First-principles data

r²SCAN+rVV10 predicts that Ag3Cr(NH3)6(CN)6·2H2O (No. 2) has a centroid of the Ag-projected phonon DOS of 88 cm⁻¹, a centroid of the Cr-projected phonon DOS of 297 cm⁻¹, a centroid of the C-projected phonon DOS of 623 cm⁻¹, a centroid of the O-projected phonon DOS of 336 cm⁻¹, a centroid of the N-projected phonon DOS of 546 cm⁻¹ and a centroid of the H-projected phonon DOS of 1719 cm⁻¹. r2SCAN predicts that Ca2ZrSi4O12 (No. 11) has a centroid of the Ca-projected phonon DOS of 191 cm⁻¹, a centroid of the Zr-projected phonon DOS of 234 cm⁻¹, a centroid of the Si-projected phonon DOS of 601 cm⁻¹ and a centroid of the O-projected phonon DOS of 492 cm⁻¹. r2SCAN predicts that CuCrHfS4 (No. 74) has a centroid of the Cu-projected phonon DOS of 129 cm⁻¹, a centroid of the Cr-projected phonon DOS of 217 cm⁻¹, a centroid of the Hf-projected phonon DOS of 105 cm⁻¹ and a centroid of the S-projected phonon DOS of 273 cm⁻¹. r²SCAN+rVV10 gives hafnium(IV) selenide (HfSe2) (No. 166) a centroid of the Hf-projected phonon DOS of 107 cm⁻¹ and a centroid of the Se-projected phonon DOS of 156 cm⁻¹. r²SCAN+rVV10 gives C18H16MnN5O4 (No. 2) a centroid of the Mn-projected phonon DOS of 269 cm⁻¹, a centroid of the C-projected phonon DOS of 865 cm⁻¹, a centroid of the O-projected phonon DOS of 543 cm⁻¹, a centroid of the N-projected phonon DOS of 668 cm⁻¹ and a centroid of the H-projected phonon DOS of 1689 cm⁻¹. r2SCAN gives BaTiN2 (No. 129) a centroid of the Ba-projected phonon DOS of 99 cm⁻¹, a centroid of the Ti-projected phonon DOS of 326 cm⁻¹ and a centroid of the N-projected phonon DOS of 440 cm⁻¹. r²SCAN+rVV10 predicts that LiB2N2H11 (P21/c) has a centroid of the Li-projected phonon DOS of 335 cm⁻¹, a centroid of the B-projected phonon DOS of 642 cm⁻¹, a centroid of the N-projected phonon DOS of 591 cm⁻¹ and a centroid of the H-projected phonon DOS of 1529 cm⁻¹. r2SCAN gives Sm3ReO7 (No. 38) a centroid of the Sm-projected phonon DOS of 138 cm⁻¹, a centroid of the Re-projected phonon DOS of 189 cm⁻¹ and a centroid of the O-projected phonon DOS of 413 cm⁻¹. r²SCAN+rVV10 gives BaLaCuSe3 (Pnma) a centroid of the Ba-projected phonon DOS of 85 cm⁻¹, a centroid of the La-projected phonon DOS of 114 cm⁻¹, a centroid of the Cu-projected phonon DOS of 105 cm⁻¹ and a centroid of the Se-projected phonon DOS of 135 cm⁻¹. r2SCAN gives Ca2ZnSnO5 (No. 36) a centroid of the Ca-projected phonon DOS of 221 cm⁻¹, a centroid of the Zn-projected phonon DOS of 193 cm⁻¹, a centroid of the Sn-projected phonon DOS of 205 cm⁻¹ and a centroid of the O-projected phonon DOS of 413 cm⁻¹. r²SCAN+U gives CaV(CO3)2 (R-3) a centroid of the Ca-projected phonon DOS of 211 cm⁻¹, a centroid of the V-projected phonon DOS of 252 cm⁻¹, a centroid of the C-projected phonon DOS of 1014 cm⁻¹ and a centroid of the O-projected phonon DOS of 521 cm⁻¹. r²SCAN+rVV10 gives C5H9N2NaO6 (No. 2) a centroid of the Na-projected phonon DOS of 186 cm⁻¹, a centroid of the C-projected phonon DOS of 878 cm⁻¹, a centroid of the O-projected phonon DOS of 412 cm⁻¹, a centroid of the N-projected phonon DOS of 800 cm⁻¹ and a centroid of the H-projected phonon DOS of 1680 cm⁻¹. r2SCAN predicts that KCuHfSe2S (No. 63) has a centroid of the K-projected phonon DOS of 108 cm⁻¹, a centroid of the Cu-projected phonon DOS of 126 cm⁻¹, a centroid of the Hf-projected phonon DOS of 100 cm⁻¹, a centroid of the Se-projected phonon DOS of 149 cm⁻¹ and a centroid of the S-projected phonon DOS of 252 cm⁻¹. r²SCAN+rVV10 predicts that HgCdSe2 (No. 115) has a phonon band center of 112 cm⁻¹, an equivalent Debye temperature for the first phonon frequency moment of 216 K, a maximum phonon gap width Δω_max of 23 cm⁻¹, a phonon zero-point energy E_ZP of 20.9 meV/atom and a constant-volume specific heat capacity at 298 K of 0.205 kJ/(kg K). r2SCAN gives CaZnO2 (No. 62) a centroid of the Ca-projected phonon DOS of 230 cm⁻¹, a centroid of the Zn-projected phonon DOS of 179 cm⁻¹ and a centroid of the O-projected phonon DOS of 382 cm⁻¹. r2SCAN predicts that NbSbO5 (No. 15) has a centroid of the Nb-projected phonon DOS of 248 cm⁻¹, a centroid of the Sb-projected phonon DOS of 252 cm⁻¹ and a centroid of the O-projected phonon DOS of 456 cm⁻¹.